Simulation summary

[PBEsol] W₃NbSi₈ (space group P4/mmm, no. 123): minimum optical phonon frequency ω_min at the Γ point (imaginary modes negative) = 92.23 cm⁻¹, phonon-induced electrical resistivity parallel to the basal plane at 300 K = 15.92 uOhm cm, c-axis electron-phonon resistivity at 300 K = 33.23 uOhm cm, electron-phonon mass enhancement parameter λ = 0.184, mean free path l_e of conduction electrons at 300 K = 17.31 nm
[PET-MAD-S 1.6 (machine-learned potential)] Ge₄RuP₄ (space group P1, no. 1): minimum optical phonon frequency ω_min at the Γ point (imaginary modes negative) = 129.2 cm⁻¹
[rVV10] InSbTe₃ (space group R3m, no. 160): minimum optical phonon frequency ω_min at the Γ point (imaginary modes negative) = 39.80 cm⁻¹
[rVV10] SnS₂ (space group R3̄m, no. 166), +1.6% biaxial strain parallel to (0001), zero out-of-plane strain: minimum optical phonon frequency ω_min at the Γ point (imaginary modes negative) = 23.36 cm⁻¹
[rVV10] Ti5S2Se6Te2 (space group P3m1), +2% biaxial strain in the (0001) plane: minimum optical phonon frequency ω_min at the Γ point (imaginary modes negative) = 15.37 cm⁻¹
[PBEsol] Ti₂Pt₃ (space group C2/m, no. 12): minimum optical phonon frequency ω_min at the Γ point (imaginary modes negative) = 100.6 cm⁻¹, electron-phonon mass enhancement parameter λ = 0.630, mean free path l_e of conduction electrons at 300 K = 2.702 nm
[LDA] chalcopyrite CdSnAs₂ (space group I4̄2d, no. 122), +1% axial strain in the [110] direction: minimum optical phonon frequency ω_min at the Γ point (imaginary modes negative) = 44.07 cm⁻¹
[r2SCAN] SnHf₃CGe₃ (space group P3m1, no. 156), lattice fixed to that of SnPb₃CGe₃: minimum optical phonon frequency ω_min at the Γ point (imaginary modes negative) = 20.08 cm⁻¹
[SevenNet-0 (machine-learned potential)] TiNbCoSi₂ (space group I4̄m2, no. 119), under an applied pressure of 2.5 GPa: minimum optical phonon frequency ω_min at the Γ point (imaginary modes negative) = 25.32 cm⁻¹
[r2SCAN] FrRb₃Br₄ (space group Cmmm, no. 65): minimum optical phonon frequency ω_min at the Γ point (imaginary modes negative) = 26.53 cm⁻¹
[PET-OMat-S (machine-learned potential)] CuNi₂AuN (space group P4/mmm, no. 123): minimum optical phonon frequency ω_min at the Γ point (imaginary modes negative) = 119.3 cm⁻¹
[r2SCAN] Sc₃Pd₂Ni (space group P4/mmm, no. 123): minimum optical phonon frequency ω_min at the Γ point (imaginary modes negative) = 76.72 cm⁻¹
[r2SCAN] CaInVF₆ (space group P312, no. 149), -1.5% axial strain in the [0001] direction: minimum optical phonon frequency ω_min at the Γ point (imaginary modes negative) = 48.43 cm⁻¹
[PET-OMat-S (machine-learned potential)] ZrNbCN (space group Pmma): minimum optical phonon frequency ω_min at the Γ point (imaginary modes negative) = 150.2 cm⁻¹
[PET-OMAD-S (machine-learned potential)] In₃BN₂P₂ (space group P4̄m2, no. 115), biaxially strained by +1.5% in the (001) plane: minimum optical phonon frequency ω_min at the Γ point (imaginary modes negative) = 74.94 cm⁻¹
[optPBE-vdW] MgLa₂SnO₆ (space group R3̄, no. 148), +2.4% strain along [0001], no Poisson relaxation: minimum optical phonon frequency ω_min at the Γ point (imaginary modes negative) = -47.44 cm⁻¹